First-principles data

With DFT-PBEsol, we obtain for SrO in P63/mmc a ΔE relative to the B1 phase of 73.88 meV/atom. Calculations on magnesia in No. 166 with PET-MAD-S 1.6 (machine-learned potential) yield a ΔE relative to the B1 phase of 64.86 meV/atom. With PET-MAD-S 1.6 (machine-learned potential), we obtain for barium monoxide in No. 194 (initial structure: wurtzite) a ΔE relative to the B1 phase of 30.01 meV/atom. Calculations on TiN in F-43m with RPA@PBEsol (remark: doubtful: it includes the strain energy of another functional's geometry) yield a ΔE relative to the B1 phase of 391.9 meV/atom.